Simulation summary

With r²SCAN, we obtain for Rb6PaO6 (R-3, rhombohedral) a quadrupole coupling size (O) of 2.19 MHz and a highest NQR line (O) of 0.653 MHz.

Calculations on Ce2FeO2S2 (C2/m) with r²SCAN yield a volume of 18 Å³/atom.

Calculations on the 99Ru Mössbauer effect in TaRuRhIr (Pmmm, orthorhombic) with r²SCAN yield an isomer shift against Ru metal (Ru) of -0.08 mm/s, a quadrupole coupling (Ru) of -0.07 mm/s, a field gradient Vzz (Ru) of -0.89 ×10²¹ V/m² and a field gradient's asymmetry (Ru) of 0.94.

Calculations on Rb3OF (C2/c, monoclinic) with r2SCAN+rVV10 yield an electron mass (at 4° from c) of 0.48 m_e, an electron mass (along b) of 0.54 m_e and an electron mass (at 4° from the normal to the bc plane) of 0.56 m_e.